tetragonal Al3Co [P4/mmm] | HSE06 | heat of formation: -0.19 eV/atom [observed: Al3Co (phase not stated): formation enthalpy = -36.4 kcal/mol (298 K)]
Rh7Pt [Fm-3m] | MS2 | heat of formation: -0.01 eV/atom
rhombohedral Sn5S2Se2Te [R3m] | SG4 (remark: doubtful: it includes the strain energy of another functional's geometry) | heat of formation: -0.41 eV/atom
tetragonal LaBa3 [P4/mmm] | LDA | heat of formation: 0.13 eV/atom